Simulation summary

H2P–Si–O–Si(O)–OCH3 dimers at −0.5% strain by PBE -> strain and steric energy penalty 0.75 eV per dimer, ionization energy E$_I$ 4.25 eV
sulfur-bridged silicon dimer capped with hydrogen on the left and chlorine on the right by PBE -> strain and steric energy penalty 0.36 eV per dimer, ionization energy E$_I$ 5.60 eV
HO–Si–NH–Si–NH2 dimers at −1% strain by PBE -> strain and steric energy penalty 0.02 eV per dimer
Si–O–Si(NH) dimer terminated by H$_3$C (left) and H (right) and strained by −1% by PBE -> strain and steric energy penalty 1.24 eV per dimer